| crystal | space group | system | method | energy of formation [eV per atom] | lab value |
|---|---|---|---|---|---|
| orthorhombic CuAuO₂ | Imma, orthorhombic | - | r²SCAN | -0.4 | - |
| rhombohedral LiCuCr₂Se₄ | R3m, rhombohedral | - | r2SCAN+rVV10 | -0.8 | - |
| tetragonal Na₂UF₈ | I4/mmm, tetragonal | - | r2SCAN+U | -3.3 | - |
| tetragonal TaMo₄Sn₄ | I4/m, tetragonal | - | r²SCAN | 0.1 | - |
| tetragonal Cu₂VPN₄ | I-4, tetragonal | - | r2SCAN+rVV10 | -0.5 | - |
| trigonal K₂Ac₃Te₄ | P-3m1, trigonal | - | r2SCAN+rVV10 | -1.6 | - |
| Be3SiB2 | Pn-3m | no spin | r²SCAN | 0.0 | - |
| monoclinic MgCdB₂O₅ | Pc, monoclinic | - | r²SCAN | -2.4 | - |
| LaB2N3 | Cmc21 | - | r²SCAN | -1.4 | - |
| Na4Mn4P3N | C2/m | - | r²SCAN | -0.6 | - |
| Ca2V3O5 | P42/m | - | r²SCAN | -2.6 | - |
| orthorhombic cobalt chromate (CoCrO₄) | Cmcm, orthorhombic | - | r2SCAN+U | -1.6 | - |
| trigonal HfNS | P-3m1, trigonal | - | r²SCAN | -1.5 | - |
| orthorhombic Ce₂Ru₅B₄ | Fmmm, orthorhombic | no spin | r²SCAN | -0.5 | - |
| Heusler TmPd₂Pb | - | - | GGA-PBE | -0.7 | - |
| K2Ti3O7 | P21/m | - | r2SCAN+rVV10 | -3.1 | - |
| tetragonal RbIrGe₃ | I4mm, tetragonal | - | r²SCAN | -0.1 | - |
| monoclinic MgCoF₅ | C2/c, monoclinic | - | r2SCAN+U | -2.8 | - |
| orthorhombic rubidium tetrachlorochromate(II) (Rb₂CrCl₄) | Cmce, orthorhombic | - | GGA-PBE | -1.6 | - |
| LiRuAl2 | Fm-3m | - | GGA-PBE | -0.5 | - |
| monoclinic Hf₈Fe₁₁Co₄Zn | C2/m, monoclinic | - | r²SCAN | -0.3 | - |
| cubic Mg₃MnO₄ | Pm-3m, cubic | - | r2SCAN+rVV10 | -2.7 | - |
| tetragonal Ti₂FeH₂ | I4/mmm, tetragonal | - | GGA-PBE | -0.4 | - |
| SbO(PO4) | C2/c | - | r²SCAN | -1.9 | - |
| AgMnO2 | C2/m | - | r2SCAN+U | -1.3 | - |
| hexagonal YPtP | P6₃/mmc, hexagonal | - | GGA-PBE | -1.4 | - |
| trigonal BaAlGeH | P3m1, trigonal | - | GGA-PBE | -0.5 | - |
| AgI | P3m1 | - | HSEsol | -0.3 | AgI (iodyrite, P63mc): formation enthalpy -62.01 kJ/mol (298.15 K) |
| orthorhombic Rb₃AuSe₂ | Ibam, orthorhombic | - | GGA-PBE | -0.9 | - |
| ScNi4B2 | Cmmm | - | r²SCAN | -0.5 | - |
| monoclinic LaAuO₂(SeO₄) | P2/c, monoclinic | - | r2SCAN+rVV10 | -1.5 | - |
| hexagonal TiNiGa | P-62m, hexagonal | no spin | r²SCAN | -0.6 | - |